Simulation summary

| formula | space group | method | remark | bulk over shear modulus | longitudinal sound speed [km/s] | transverse sound speed [km/s] | mean sound speed [km/s] | Debye temperature [K] | minimum lattice thermal conductivity [W/(m K)] | measured |
|---|---|---|---|---|---|---|---|---|---|---|
| cadmium oxide | No. 176 | r2SCAN | - | 6.92 | 4.27 | 1.48 | 1.69 | 186 | 0.55 | CdO (cubic, Fm-3m): Debye temperature = 415 K |
| Fe3GaNi12 | No. 123 | r2SCAN | metallic, and in good metals electrons carry most of the heat | 2.01 | 6.22 | 3.40 | 3.79 | 509 | 1.5 | - |
| IrPdTi6 | No. 200 | r2SCAN | metallic, and in good metals electrons carry most of the heat | 3.16 | 5.43 | 2.56 | 2.88 | 341 | 0.93 | - |
| Ba4O12RhTi3 | No. 156 | r2SCAN | metallic, and in good metals electrons carry most of the heat | 1.82 | 6.11 | 3.44 | 3.83 | 482 | 1.3 | - |
| Ag2MgS4Sn | No. 82 | r2SCAN | - | 3.84 | 4.25 | 1.87 | 2.11 | 218 | 0.54 | - |
| BBa2GePt6 | No. 166 | r2SCAN | metallic, and in good metals electrons carry most of the heat | 4.47 | 3.53 | 1.47 | 1.66 | 184 | 0.50 | - |
| LaRhZn | No. 62 | r2SCAN | metallic, and in good metals electrons carry most of the heat | 3.20 | 3.87 | 1.82 | 2.05 | 222 | 0.56 | - |
| NS3Se4Y8 | No. 166 | r2SCAN | metallic, and in good metals electrons carry most of the heat | 1.65 | 5.54 | 3.21 | 3.56 | 380 | 0.85 | - |